Simulation summary

With HSE, we obtain for Ga-site Ti in wurtzite GaN (P63mc, No. 186) (charge 0, spin 1/2, about Cs symmetry, nucleus: Ga with 4 N at 1.93 to 1.95 Å, 3.23 Å from the atom with the most spin, mean of 2 alike) (remark: the isotropic part lacks core polarization) a principal ⁶⁹Ga hyperfine value (smallest in size) of 58.0 MHz, a principal ⁶⁹Ga hyperfine value (middle in size) of 58.5 MHz and a principal ⁶⁹Ga hyperfine value (largest in size) of 65.2 MHz.